First-principles data

Li₃Te₄TaO₁₂ [P1, triclinic], -2.25% biaxial strain in (001), no Poisson relaxation
functional: HSE06@PBE
theoretical direct gap Eg,dir: 4.274 eV

barium strontium hafnium oxide BaSrHf₂O₆ [P4/mmm, tetragonal]
functional: LDA
atomic volume: 13.7 Å^3/atom

Nb₃CN₂ [C2/m, monoclinic]
functional: PBE
theoretical bandgap energy: 0.00 eV

copper telluride Cu₂Te [Fm-3m, cubic], at 6 gigapascals
functional: PBE
remark: without LO-TO splitting
highest Γ-point phonon frequency: 138 1/cm

titanium tantalum carbide TiTaC₂ [P4/mmm, tetragonal], uniaxial strain ε = +1% along [100]
functional: r²SCAN
remark: without LO-TO splitting
highest Γ-point phonon frequency: 626 1/cm

Hg4ZnS5 [R3m], -1.6% biaxial strain in the (10-10) plane
functional: PBE
strain-induced change in total energy: 3.155 meV atom⁻¹
average of the two in-plane principal stresses (tension taken as positive): -1.245 GPa

MoSeTe [P6₃mc, hexagonal]
functional: PBE+D3(BJ)
cell length a: 3.380 Å
lattice parameter c: 13.14 Å
density: 7.725 g/cc
nearest-neighbor distance averaged over all atoms: 2.593 Å
minimum first-shell distance around Mo: 2.536 Å
maximum first-shell bond length around molybdenum: 2.706 Å

ZrNbN2 [P4/mmm]
functional: PBEsol
atomic volume: 11.1 Å^3/atom

ordered Al₀.₅Ga₀.₅N [P3m1, trigonal]
functional: PBE
εs: 9.7

MgAs2O6 [P-421m]
functional: MACE-MPA-0 (machine-learned potential)
remark: without LO-TO splitting
highest Γ-point phonon frequency: 839 1/cm

4H-ZnS, -0.8% (0001) biaxial strain
functional: LDA
strain-induced change in total energy: 1.282 meV atom⁻¹
average of the two in-plane principal stresses (tension taken as positive): -1.393 GPa

barium calcium arsenide BaCa₂As₂ [P-3m1, trigonal]
functional: PBE
atomic volume: 33.8 Å^3/atom

Fe5Co4Pt2Ni3 [P4mm], -1.5% uniaxial strain along [001]
functional: PBE
cell length a: 2.903 Å
lattice parameter c: 19.98 Å
density: 10.66 g/cc
nearest-neighbor distance averaged over all atoms: 2.461 Å
minimum first-shell distance around Pt: 2.626 Å
maximum first-shell bond length around platinum: 2.968 Å

BaMgS2 [R-3m]
functional: r²SCAN
theoretical direct gap Eg,dir: 3.015 eV

Ca₂ZnO₂Cl₂ [I4/mmm, tetragonal]
functional: r²SCAN
theoretical bandgap energy: 2.47 eV

h-MgO, at 12 gigapascals
functional: GW (G0W0 from PBE)
theoretical direct gap Eg,dir: 6.294 eV
experimental value: MgO (Fm-3m) at ambient pressure: band gap = 7.83 eV

iron cobalt germanide FeCoGe₂ [P2₁, monoclinic], keeping the FeCoSi₂ lattice
functional: PBEsol
magnetization M: 0.25 μB per atom

GePN3 [Amm2]
functional: PBE
harmonic average of the effective mass of holes over crystal directions: 0.856 m_0

K2Cd2PSb [P3m1]
functional: PET-MAD-S 1.6 (machine-learned potential)
B0: 22 GPa

Cd2Bi [P6/mmm], on the lattice of In2Bi
functional: PBE
remark: doubtful
mean carrier speed at the Fermi energy: 8.293 10⁵ m/s

tantalum zirconium nitride Ta₃Zr₂N₅ [R-3m, rhombohedral]
functional: MACE-MPA-0 (machine-learned potential)
lowest q = 0 optical phonon frequency ν_opt (minus sign if imaginary): 30.09 1/cm

tantalum niobium nitride TaNb₂N₃ [C2/m, monoclinic]
functional: r²SCAN
formation enthalpy: -1.33 eV per atom

indium sulfide InS, two-dimensional (2D) nanosheet
functional: SevenNet-0 (machine-learned potential)
remark: without LO-TO splitting
highest Γ-point phonon frequency: 296 1/cm

titanium oxide TiO₂ [Pnma, orthorhombic]
functional: PBEsol
remark: without LO-TO splitting
highest Γ-point phonon frequency: 1007 1/cm
experimental value: TiO2 (rutile, P42/mnm): highest zone-centre phonon = 826 cm⁻¹ (Raman-active B2g mode)

barium copper tin oxide BaCuSnO₄ [I4mm, tetragonal], at 2.5 gigapascals
functional: PBEsol
cell length a: 3.800 Å
lattice parameter c: 12.90 Å
density: 6.835 g/cc
nearest-neighbor distance averaged over all atoms: 2.095 Å
minimum first-shell distance around O: 1.901 Å
maximum first-shell bond length around oxygen: 2.129 Å

ordered Ga₀.₂₅Al₀.₇₅Sb [Pmm2, orthorhombic]
functional: LDA
remark: doubtful: it includes the strain energy of another functional's geometry
formation enthalpy: 0.11 eV per atom

zirconium tungsten carbide ZrWC₂ [P-6m2, hexagonal]
functional: PW91
theoretical bandgap energy: 0.00 eV

SiGe₁₁ [P3m1, trigonal]
functional: PET-OMAD-S (machine-learned potential)
B0: 68 GPa

1T-HfS₂ [P-3m1, trigonal], +3% biaxial strain in (0001), no Poisson relaxation
functional: LDA
theoretical direct gap Eg,dir: 1.583 eV

rutile SnO₂
functional: PBEsol
theoretical bandgap energy: 0.66 eV
experimental value: band gap = 3.5 eV (approximate)

ε-InSe [P-6m2, hexagonal]
functional: revPBE+D3(BJ)
atomic volume: 28.8 Å^3/atom

zirconium molybdenum ruthenium nitride ZrMoRu₂N₂ [P4mm, tetragonal]
functional: MACE-MPA-0 (machine-learned potential)
atomic volume: 13.0 Å^3/atom